DFT results

1. hydroxylated (101) face of α-cristobalite (SiO2) bearing 4.9 Q³ silanols per nm², etch step (*O)3Ge(OH) + HCl(g) → (*O)3GeCl + H2O(g) (HCl replacing OH; Ge in place of the reacting Si atom), 1.63 nm² cell: r²SCAN+rVV10 ZPE correction to the activation energy from the adsorbed state 0.05 eV, zero-point energy difference, transition state minus isolated reactants 0.11 eV, zero-point energy correction to the adsorption energy prior to reaction 0.06 eV, change in zero-point energy from isolated reactants to isolated products 0.04 eV
2. Cl-terminated Si(111), reaction H2(g) + Cl* → H* + HCl(g) (exchange with a surface group; the two bonds swap partners) at a surface Si atom, 1.15 nm² cell: r²SCAN+rVV10 zero-point energy correction to the activation energy from the adsorbed state 0.04 eV, zero-point vibrational contribution to the energy of the activated complex, relative to the separated reactants 0.07 eV, ZPE correction to the adsorption energy of the unreacted adsorbed state 0.03 eV, zero-point correction to ΔE_rxn, from the separated reactants to the separated products 0.08 eV
3. otherwise Cl-covered Si(001) with a (2×1) reconstruction, reaction H* + H* → H2(g) (recombinative desorption) at the two atoms of one dimer (Si-H and Ge-H), 2.36 nm² cell: r²SCAN+rVV10 (remark: other bonds change too; the surface rearranged as it relaxed) change in activation barrier due to zero-point energy -0.09 eV, ZPE(separated products) − ZPE(initial state) -0.15 eV